First-principles data

NaGa4 [I4/mmm] by DFT (r2SCAN) => r2SCAN full-QHA average linear CTE at 300 K 23.8 ×10⁻⁶ K⁻¹, degree of cancellation of the positive CTE contribution by negative thermal expansion (NTE) modes at T = 300 K, calculated with r2SCAN 0.0 %
Ru4Pt4Sb [Cmmm] by DFT (r2SCAN) => r2SCAN full-QHA average linear CTE at 300 K 8.8 ×10⁻⁶ K⁻¹, proportion of the positive part of the thermal expansion coefficient α at 300 K cancelled by phonons with Grüneisen parameter γ < 0, from the r2SCAN functional 0.0 %
La4Gd2Pb2C [I4/mmm] by r2SCAN+rVV10, fully quasi-harmonic => r2SCAN full-QHA average linear CTE at 300 K 12.4 ×10⁻⁶ K⁻¹
Dy4Ir7Sn6 [Im-3m] by DFT (r2SCAN) => r2SCAN full-QHA average linear CTE at 300 K 9.4 ×10⁻⁶ K⁻¹, proportion of the positive part of the thermal expansion coefficient α at 300 K cancelled by phonons with Grüneisen parameter γ < 0, from the r2SCAN functional 0.0 %